Simulation summary

rhombohedral EuNaK2Cl6 (R-3m, rhombohedral)
functional: HSE06
calculated minimum direct band gap: 2.65 eV

CaPdO3 (Pnma)
functional: r²SCAN
calculated minimum direct band gap: 0.66 eV

Mo3(PO4)4 (P21/c)
functional: HSE06
calculated minimum direct band gap: 1.82 eV

ErCdNpO6 (P42nm)
functional: r²SCAN
remark: 4f levels left out
calculated minimum direct band gap: 1.31 eV
calculated band gap in the presence of spin-orbit coupling: 0.87 eV
calculated minimum vertical band gap in the presence of SOC: 0.87 eV

orthorhombic CuLaSrTe3 (Cmcm, orthorhombic)
functional: HSE06
calculated minimum direct band gap: 1.69 eV
calculated band gap in the presence of spin-orbit coupling: 1.15 eV
calculated minimum vertical band gap in the presence of SOC: 1.50 eV

triclinic C6H16Cl6N4O4Re (P-1, triclinic)
functional: HSE06
calculated minimum direct band gap: 3.50 eV

monoclinic VCaTlBr6 (C2/c, monoclinic)
functional: HSE06
calculated minimum direct band gap: 2.07 eV
calculated band gap in the presence of spin-orbit coupling: 1.91 eV

Ca6HfO8 (Fm-3m)
functional: HSE06
calculated minimum direct band gap: 5.85 eV
calculated band gap in the presence of spin-orbit coupling: 5.79 eV
calculated minimum vertical band gap in the presence of SOC: 5.79 eV

Li2Ca4Si4O13 (P-1)
functional: HSE06
calculated minimum direct band gap: 6.30 eV
calculated band gap in the presence of spin-orbit coupling: 6.28 eV

orthorhombic Ir4Ba2Si5 (Cmcm, orthorhombic)
functional: r²SCAN
calculated minimum direct band gap: 0.49 eV
calculated band gap in the presence of spin-orbit coupling: 0.37 eV

monoclinic BaSb2S4 (P21/c, monoclinic)
functional: HSE06
calculated minimum direct band gap: 2.31 eV
calculated band gap in the presence of spin-orbit coupling: 2.13 eV

tetragonal AlAuSe2 (P42/m, tetragonal)
functional: HSE06
calculated minimum direct band gap: 3.92 eV
calculated band gap in the presence of spin-orbit coupling: 3.31 eV
calculated minimum vertical band gap in the presence of SOC: 3.81 eV